## Σ27(552) CSL boundary in elemental Mo
r2SCAN (VASP, on a learned potential's structure, cutoff ev: 450, mesh ang: 45, semicore: True) results
grain-boundary energy γ_GB: 2.273 J/m^2